Calculations on a surface N atom (bonded to 2 H and Si, and to Zr of the adsorbate; donating 2 H bonds to N; 0.8 Å below the adsorbate-free surface's top heavy atom) beside intact adsorbed ZrCp(NMe2)3 on amorphous Si3N4 with NH2 and NH surface densities of 4.3 and 4.3 nm⁻², respectively (coverage 0.86 per nm²) with PBEsol ΔSCF on r2SCAN+rVV10 geometries (remark: its lab check passed, but had no case like this; one small patch, and a learned potential made the glass; the surface is metastable, as it has a lower form; partly dissociated, with a bond stretched by over 18%; a bond of the surface opens) yield a BE(N 1s) relative to E_vac of the surface prior to adsorption (single-line experimental calibration) of 402.65 eV and a N 1s BE shift from the substrate signal of 1.48 eV.

Calculations on an N atom (in a molecule with no bond to the surface; bonded to 2 C; accepting an H bond from O) of intact adsorbed pyridine on am-SiO2 with a surface OH concentration of 4.1 per nm² (coverage 0.69 per nm²) with PBEsol ΔSCF on r2SCAN+rVV10 geometries (remark: its lab check passed, but had no case like this; one small patch, and a learned potential made the glass; the surface is metastable, as it has a lower form) yield a BE(N 1s) relative to E_vac of the surface prior to adsorption (single-line experimental calibration) of 405.04 eV.

Calculations on a surface N atom (bonded to 4 Al; 0.1 Å below the adsorbate-free surface's top heavy atom; one of 2 alike) beside reacted WF6 (split into F4W (on Al and N) and 2 × F (on Al)) on AlN(10-10) (clean surface) (coverage 1.08 per nm²) with HSE06 ΔSCF on r2SCAN+rVV10 geometries (remark: its lab check passed, but had no case like this; other products may be lower) yield a BE(N 1s) relative to E_vac of the surface prior to adsorption (single-line experimental calibration) of 400.93 eV and a N 1s BE shift from the substrate signal of -0.19 eV.